| Crystal | Space group | Theory | Calculated smallest vertical gap minus fundamental gap at the optimally tuned hybrid level [eV] |
|---|---|---|---|
| ZnInAlTe4 | I-4, tetragonal | an optimally tuned hybrid (PBE-based, with a spin-orbit correction) | 0.06 |